optB86b-vdW on r²SCAN geometries run on RuSi in Pm-3m, Cu migration by the vacancy mechanism, on Si's site, paired with a vacancy of Si (remark: not checked against measurements; may not be converged with the cell's size) finished: solute-vacancy binding energy (positive if they attract) = -0.23 eV
DFT-r2SCAN run on ZrC in Fm-3m, Ge migration by the vacancy mechanism, on Zr's site, paired with a vacancy of Zr (remark: not checked against measurements) finished: solute-vacancy binding energy (positive if they attract) = 2.69 eV